Crystal	Theory	Remark	Migration energy of the substitutional manganese–ruthenium vacancy complex [eV]
bulk diffusion of Mn in Ru	RPBE	the same calculation in r2SCAN missed its lab check	1.98